crystal; space group; functional; mean atomic volume [Å^3/atom]
cubic TiV2Ru; F-43m; HISS; 13.5